Calculated properties

1. ThK$_{2}$IBr$_{5}$ [#8]: HSE06+D3(BJ) atomic volume 39.0 A^3/atom
2. B$_{2}$NP [#160]: HISS atomic volume 8.5 A^3/atom
3. RuYNaH$_{6}$ [#216]: DFT-r2SCAN atomic volume 9.5 A^3/atom
4. Li2BaCaSb2 [P-3m1]: PET-OMAD-S+D3(BJ) (machine-learned potential) atomic volume 25.3 A^3/atom
5. SnScSbTe$_{4}$ [#160], +1% uniaxial deformation along [0001]: rVV10 atomic volume 32.9 A^3/atom
6. ordered MgSe$_{0.5}$Te$_{0.5}$ [#122], under 6 GPa pressure: DFT-PBEsol atomic volume 26.4 A^3/atom
7. BiSb$_{3}$Te$_{4}$S$_{2}$ [#6]: MACE-MPA-0+D3(BJ) (machine-learned potential) atomic volume 29.6 A^3/atom
8. Ta$_{2}$ZrHfN$_{2}$ [#74]: BEEF-vdW atomic volume 14.5 A^3/atom